[ωB97X-D3(BJ)] transition state of the gas-phase silylation Sc(acac)3 + SiH4 → Sc(SiH3)(acac)2 + Hacac, singlet path; Hacac: acetylacetone (enol), acac: acetylacetonate: breaking Sc–O bond length = 2.28 Å, Sc-O Mayer bond order (breaking bond) = 0.58, breaking H–Si bond length = 2.22 Å, H-Si Mayer bond order (breaking bond) = 0.17, forming Sc–Si bond length = 2.86 Å, MBO(Sc···Si) for the bond being formed = 0.68